First-principles data

- monoclinic InGaZnO<sub>4</sub> in P2/m, monoclinic, O<sub>i</sub>-Al<sub>Zn</sub> complex, Ga/Zn row ordering, q = -1, point group C1: HSE06 at r2SCAN's lattice (remark: further local modes may be missing) average Al–O bond length (2 bonds of the defect Al, 84-site supercell, single k-point) 1.771 Å
- Al-substituted rutile TiO<sub>2</sub> (8-f.u. supercell, 2 Al_Ti, 1 oxygen vacancy), coherent (101) epitaxy on SnO<sub>2</sub>, most stable of the configurations tested, P1, ideal rutile setting, single-domain state at 0 K, strain held fixed: LDA (remark: the same calculation in r2SCAN+rVV10 missed its lab check; the cell is polar, so this may be a frozen ferroelectric's response; r2SCAN+rVV10 missed a lab check of how strain shifts anatase's soft mode; undoped rutile TiO2 comes out much too soft) field-induced polarization perpendicular to the film at 1 MV/cm, for the softer field polarity 7.98 μC/cm², dielectric energy storage density under 1 MV/cm perpendicular to the film for the softer field sign 4.15 J/cm³